Within r2SCAN-D4//ωB97X-D3(BJ), electron-impact cracking of SiO(OH) gas to SiO⁺ + OH + 2e⁻ (remark: not checked against measurements) is found to have a thermochemical threshold at 0 K of 14.17 eV.

Within ωB97M-V//ωB97X-D3(BJ), the gas-phase ion-pair formation e⁻ + Hf(NMe2)2(OH)2 → Hf(NMe2)(OH)2⁺ + NMe2⁻ + e⁻ (remark: not checked against measurements) is found to have a thermochemical threshold at 0 K of 9.45 eV.

Within CCSD(T)//ωB97X-D3(BJ), the gas-phase electron-impact dissociative ionization e + NFCl → NF⁺ + Cl + 2e (remark: not checked against measurements) is found to have a thermochemical threshold at 0 K of 14.14 eV.

Within CCSD(T)//ωB97X-D3(BJ), the gas-phase ion-pair formation e⁻ + SeH(OtBu) → SeH⁻ + OtBu⁺ (rearranged) + e⁻ (remark: not checked against measurements) is found to have a thermochemical threshold at 0 K of 6.07 eV.

ion-pair dissociation of gaseous Ga(PH3) into Ga⁻ and PH3⁺ by electron impact was studied in B2GP-PLYP-D3(BJ)//ωB97X-D3(BJ) (remark: not checked against measurements; an atom's spin-orbit lowering may be too small), where its thermochemical threshold at 0 K equals 9.76 eV.

the gas-phase dissociative electron attachment e⁻ + BCl2(StBu) → BCl(StBu)⁻ + Cl was studied in ωB97M-V//ωB97X-D3(BJ) (remark: not checked against measurements), where its thermochemical threshold at 0 K equals 3.89 eV.

Within B2GP-PLYP-D3(BJ)//ωB97X-D3(BJ), dissociative electron ionisation of isolated HfF(OH)2 (products: HfF(OH), OH⁺, 2 e⁻) (remark: not checked against measurements) is found to have a thermochemical threshold at 0 K of 18.42 eV.

Within B2GP-PLYP-D3(BJ)//ωB97X-D3(BJ), the gas-phase dissociative electron attachment e⁻ + SiMe(NMe2)3 → Si(NMe2)3 + CH3⁻ (remark: not checked against measurements) is found to have a thermochemical threshold at 0 K of 3.90 eV.